a-Fe58B24Co18 was studied in r2SCAN meta-GGA (remark: a learned potential made the glass), where its harmonic heat capacity (100 K) equals 0.224 J/(g K), its harmonic heat capacity (150 K) equals 0.328 J/(g K), its harmonic heat capacity (200 K) equals 0.393 J/(g K), its harmonic heat capacity (250 K) equals 0.434 J/(g K), its harmonic heat capacity (300 K) equals 0.462 J/(g K) and its harmonic heat capacity (400 K) equals 0.495 J/(g K).